Computed values

- NbHfEuKO6 (space group P42/mmc, No. 131): SevenNet-0 (machine-learned potential) ΔE_f -2.92 eV atom⁻¹
- Zn2SSe (space group P3m1): LAK (remark: doubtful: it includes the strain energy of another functional's geometry) ΔE_f -0.98 eV atom⁻¹
- InB3N4 (space group Imm2, No. 44): vdW-DF-C09 (remark: doubtful: it includes the strain energy of another functional's geometry) ΔE_f -0.33 eV atom⁻¹
- Mg2PbSeTe2 (space group Imm2, No. 44): MACE-MPA-0 (machine-learned potential) ΔE_f -0.73 eV atom⁻¹